Computed values

orthorhombic Ag$_5$MgSr$_6$ (space group Immm) by DFT (r2SCAN) => V$_{zz}$(Mg) 0.19 ×10²¹ V/m², EFG asymmetry parameter η at the Mg site 0.40, magnitude of the Mg quadrupole coupling constant 0.914 MHz, highest nuclear quadrupole resonance frequency of magnesium 0.266 MHz
cubic ZnIrCoNb (space group F$\bar{4}$3m) by DFT (r2SCAN) => 450 nm reflectance 56 %, 550 nm reflectance 51 %, 633 nm reflectance 52 %, 650 nm reflectance 52 %
tetragonal Ir$_2$AgF$_{11}$ (space group I4/mcm) by DFT (r2SCAN) => mean atomic volume 15 Å3/atom
orthorhombic ScNaCs$_2$P$_2$ (space group Ibam) by r2SCAN+rVV10 => energy above the convex hull 0.0 meV atom⁻¹, cohesive energy (E$_{coh}$) 3.25 eV per atom, volumetric mass density 3.56 g/cm^3